Calculations on NiHCl4 (P-1, No. 2) with r2SCAN+U+rVV10 yield a magnetization M of 0.00 μB/atom.

Calculations on Rb2Li2PaSe4 (C2/m, No. 12) with r2SCAN+rVV10 yield a magnetization M of 0.00 μB/atom.

Calculations on brannerite PuTi2O6 with DFT (r2SCAN) yield a magnetization M of 0.44 μB/atom.

Calculations on TlIn2WF8 (C2/m) with r2SCAN+U yield a magnetization M of 0.00 μB/atom.

With DFT (r2SCAN), we obtain for La5Co2Au2 (P-1, No. 2) a magnetization M of 0.00 μB/atom.

Calculations on KPt3O6 (Cmmm, No. 65) with DFT (r2SCAN) yield a magnetization M of 0.06 μB/atom.

Calculations on KNaMnCl4 (P21/m, No. 11) with r2SCAN+U+rVV10 yield a magnetization M of 0.00 μB/atom.

With DFT (r2SCAN), we obtain for TlSr2YCu2O7 (Pmm2) a magnetization M of 0.00 μB/atom.

Calculations on K2PbUTe4 (P2/m, No. 10) with r2SCAN+rVV10 yield a magnetization M of 0.00 μB/atom.

Calculations on InGaUBr6 (P-31c, No. 163) with r2SCAN+U yield a magnetization M of 0.22 μB/atom.

Calculations on SrBiFeO4 (P21/m, No. 11) with r2SCAN+U yield a magnetization M of 0.00 μB/atom.

With r2SCAN+rVV10, we obtain for C8H13CuN5O7 (P-1, No. 2) a magnetization M of 0.03 μB/atom.

With DFT (r2SCAN), we obtain for Co3MnTe4 (P-43m) a magnetization M of 0.00 μB/atom.

Calculations on Ag3Fe(CN)6 (P-31m, No. 162) with DFT (r2SCAN) yield a magnetization M of 0.06 μB/atom.

With DFT (r2SCAN), we obtain for Fr2RaAm2O7 (I4/mmm, No. 139) a magnetization M of 0.00 μB/atom.

With DFT (r2SCAN), we obtain for CePt3B (P4mm) a magnetization M of 0.18 μB/atom.

Calculations on MoNi9Zn2 (P4/mmm, No. 123) with DFT (r2SCAN) yield a magnetization M of 0.00 μB/atom.

Calculations on Sc8PdAg2 (C2/m, No. 12) with DFT (r2SCAN) yield a magnetization M of 0.00 μB/atom.

With DFT (r2SCAN), we obtain for SnMoO4 (Cmmm, No. 65) a magnetization M of 0.33 μB/atom.

Calculations on Y2Ru3Al (R-3m, No. 166) with DFT (r2SCAN) yield a magnetization M of 0.34 μB/atom.

With r2SCAN+rVV10, we obtain for C10H10Cl4MnN2 (C2/c, No. 15) a magnetization M of 0.00 μB/atom.

With DFT (r2SCAN), we obtain for PbCrPaO6 (P312, No. 149) a magnetization M of 0.00 μB/atom.

Calculations on RaLa2Fe2O7 (I4/mmm, No. 139) with r2SCAN+U yield a magnetization M of 0.00 μB/atom.

With DFT (r2SCAN), we obtain for La2U2S9 (Pmma, No. 51) a magnetization M of 0.27 μB/atom.

With DFT (r2SCAN), we obtain for Gd2Ti4O11 (C2/c) a magnetization M of 0.00 μB/atom.

Calculations on CrZrO4 (P2/c) with r2SCAN+U yield a magnetization M of 0.00 μB/atom.

Calculations on C24H18CuN2O8 (P-1) with r2SCAN+rVV10 yield a magnetization M of 0.02 μB/atom.

With DFT (r2SCAN), we obtain for YbIr2 (Fd-3m) a magnetization M of 0.00 μB/atom.

Calculations on Ti5In3 (Cmmm, No. 65) with DFT (r2SCAN) yield a magnetization M of 0.71 μB/atom.

Calculations on LiNb8O14 (Pbam) with DFT (r2SCAN) yield a magnetization M of 0.04 μB/atom.

With DFT (r2SCAN), we obtain for Y2CoIr2 (Immm, No. 71) a magnetization M of 0.00 μB/atom.

With DFT (r2SCAN), we obtain for TiNb2In2 (R-3m, No. 166) a magnetization M of 0.10 μB/atom.